Computed values

When La$_2$Co$_2$Si in R$\bar{3}$m is calculated with OFR2 (remark: doubtful: it includes the strain energy of another functional's geometry), the formation energy is -0.4 eV per atom. When BeSc$_2$SiN$_4$ in I$\bar{4}$2m is calculated with PET-OMat-S (machine-learned potential), the formation energy is -1.2 eV per atom. When MgHg$_2$Zn$_3$S$_6$ in Cm is calculated with LDA (remark: doubtful: it includes the strain energy of another functional's geometry), the formation energy is -0.8 eV per atom. We ran PBEsol on uranium zinc germanide (UZn2Ge2) in I4/mmm and found that its formation energy is -0.1 eV per atom. We ran MACE-MPA-0 (machine-learned potential) on Ru$_4$Cu in I4/m and found that its formation energy is 0.2 eV per atom. We ran r2SCAN on Pd$_4$Ag$_2$ZnGa in P4/mmm and found that its formation energy is -0.4 eV per atom. We ran SOGGA11 on Cu$_2$GeO$_3$ in Cm (remark: doubtful: it includes the strain energy of another functional's geometry) and found that its formation energy is -0.5 eV per atom. We ran PET-OMat-S (machine-learned potential) on SnZnSSe in Pmmn and found that its formation energy is -0.4 eV per atom. When Ag2MgSnSe2Te2 in C2 is calculated with LDA (remark: doubtful: it includes the strain energy of another functional's geometry), the formation energy is -0.3 eV per atom. When C$_{16}$H$_{11}$IO in P1 is calculated with rVV10, the formation energy is -0.1 eV per atom. When Mo2Fe3Ni4 in C2/m is calculated with SevenNet-l3i5 (machine-learned potential), the formation energy is -0.1 eV per atom. When ScSeF in C2/m is calculated with rev-vdW-DF2, the formation energy is -2.7 eV per atom.